1. Sb3S3O2 (I4/mmm), -1.5% biaxial strain in the (001) plane: r2SCAN+D3(BJ) V/N 18.4 Å^3/atom
2. Ca5Au4In (P4/mmm): SevenNet-0 (machine-learned potential) V/N 25.3 Å^3/atom
3. SnK₂I₆ (P4/mnc, tetragonal): DFT (PBEsol) V/N 39.8 Å^3/atom
4. ZnHgSe₂ (Cm, monoclinic), -1.5% uniaxial strain along [11-20]: Stillinger-Weber (force field) V/N 25.1 Å^3/atom
5. PdCN₂ (P6₃/mmc, hexagonal): SevenNet-l3i5 (machine-learned potential) V/N 11.8 Å^3/atom
6. FeMoS4Cl (P4/nmm): rVV10 V/N 24.8 Å^3/atom
7. Hf2NbAl (Cmcm), -2% uniaxial strain along [001]: hybrid DFT (HSE06) V/N 19.3 Å^3/atom
8. spinel nickel germanate, at 2.5 GPa: DFT (PBEsol) V/N 9.7 Å^3/atom